{"compound": "Nb4CoSi", "space_group": "P4/mcc", "system": "(111) surface, no spin", "method": "DFT-PBEsol", "surface formation energy [J/m^2]": 2.80}
{"compound": "Ni4HfAs2", "space_group": "#136", "system": "(110)-oriented surface, spin-restricted", "method": "DFT-r2SCAN", "surface formation energy [J/m^2]": 1.54}
{"compound": "IrBaAs2", "space_group": "#63", "system": "(001)-oriented surface", "method": "r2SCAN+rVV10", "surface formation energy [J/m^2]": 0.88}
{"compound": "alpha'-Sr2SiO4", "space_group": "#62", "system": "(001)-oriented surface", "method": "DFT-r2SCAN", "surface formation energy [J/m^2]": 0.84}